[PBEsol] ordered Sc0.5In0.5N (P4/mmm, No. 123), [100], [001] shear strain component = +2.25%: calculated energy gap = 0.55 eV